formula & symmetry & case & method & remark & result \\
\hline
orthorhombic RhCo$_2$Ni & Pmm2 & - & PET-OMat-S (machine-learned potential) & - & Hill-averaged shear modulus G$_H$ 91.48 GPa; VRH-averaged elastic modulus E 229.3 GPa \\
monoclinic WMoS$_3$Se & Cm & nanosheet, 2 ML & DFT (LDA) & doubtful & ionization potential 5.87 eV \\